First-principles data

According to sX-LDA, a (10-10) film of Rb2NaRhBr6 (about 13 Å thick (on the ordered crystal's own axes), with K for the outermost Rb) has a calculated lowest direct band-gap energy E_dir of 3.132 eV.